DFT results

a (100)-oriented CdHg₂Zn₂Te₅ surface (space group I4̄m2) (8.9 Å thick film) was studied in HSE06, where its VBM depth below vacuum equals 5.5 eV.

C at the P position (CP) in Al₆N₅P (space group P31m) (1 out of 6) was studied in GAM (remark: doubtful: it includes the strain energy of another functional's geometry), where its energy of substitution equals 2.3 eV.